crystal & symmetry & system & theory & remark & result \\
\hline
monoclinic Ag$_{3}$Cu$_{3}$Sn$_{2}$ & Pm & -1% (001) biaxial strain & PBE+D3(BJ) & - & DOS within ~0.2 eV of E$_{F}$ 0.249 states/eV per atom \\
cubic Zr$_{3}$VC$_{4}$ & Pm$\bar{3}$m & - & DFT-LDA & - & DOS within ~0.2 eV of E$_{F}$ 0.342 states/eV per atom \\
hexagonal WMo$_{2}$C$_{3}$ & P$\bar{6}$m2 & at 6 gigapascals & DFT-LDA & - & DOS within ~0.2 eV of E$_{F}$ 0.189 states/eV per atom \\
tetragonal Cd$_{2}$SSe & P4/mmm & - & GGA-PBEsol & doubtful & DOS within ~0.2 eV of E$_{F}$ 0.122 states/eV per atom \\
monoclinic Zn$_{2}$Sn$_{2}$S$_{3}$Se & Pm & - & rev-vdW-DF2 & doubtful & DOS within ~0.2 eV of E$_{F}$ 0.076 states/eV per atom \\
HfRu3 & Pm-3m & - & GGA-PBE & - & DOS within ~0.2 eV of E$_{F}$ 1.194 states/eV per atom; ⟨v$_{F}$⟩ 4.284 10⁵ m/s; largest on-site spin moment 0.000 μ_B \\
cubic GdRu$_{2}$ & Fd$\bar{3}$m & in the unit cell of GdFe$_{2}$ & GGA-PBEsol & doubtful: the average over energy may be far from the value at the Fermi level itself, and can even change the other way & DOS within ~0.2 eV of E$_{F}$ 0.992 states/eV per atom \\
cubic Ca$_{2}$FeCoO$_{6}$ & Fm$\bar{3}$m & - & r2SCAN meta-GGA & - & DOS within ~0.2 eV of E$_{F}$ 0.389 states/eV per atom; spin polarisation near the Fermi level -65.59 %; largest on-site spin moment 2.951 μ_B \\
Os2MgZn4Ga & R-3m & - & GGA-PBEsol & - & DOS within ~0.2 eV of E$_{F}$ 0.400 states/eV per atom \\
TaNbAsP & Pmm2 & +1.6% uniaxial strain along [010] & r2SCAN meta-GGA & - & DOS within ~0.2 eV of E$_{F}$ 0.136 states/eV per atom \\
Na2MgCd & P63/mmc & +4.5% uniaxial strain along [1-100] & GGA-PBE & - & DOS within ~0.2 eV of E$_{F}$ 0.476 states/eV per atom; energy relative to the unstrained structure 4.847 meV atom⁻¹; uniaxial stress (tension positive) 1.057 GPa \\
orthorhombic SrMn$_{2}$O$_{3}$ & Cmmm & - & GGA-PBEsol & - & DOS within ~0.2 eV of E$_{F}$ 0.408 states/eV per atom; spin polarisation near the Fermi level -31.98 %; largest on-site spin moment 3.270 μ_B \\